{"formula": "SrCa2RhIn", "sg": "P4/mmm", "xc": "r2SCAN meta-GGA", "volume-normalized absorption cross section of a small nanosphere in water (400–700 nm) [μm²/μm³]": 27, "volume-normalized absorption cross section of a small nanosphere in water (700–1350 nm) [μm²/μm³]": 11}
{"formula": "Ti6TaAl3", "sg": "P21/m", "xc": "r2SCAN meta-GGA", "E_form [eV/atom]": -0.27}